Simulation summary

| Compound | Symmetry | Theory | Energy of formation [eV/atom] |
|---|---|---|---|
| ordered In0.4Al0.6As0.4Sb0.6 | #44 | DFT (PBEsol) | -0.16 |
| ordered MgS0.25Te0.75 | #38 | MS-PBEl | -1.03 |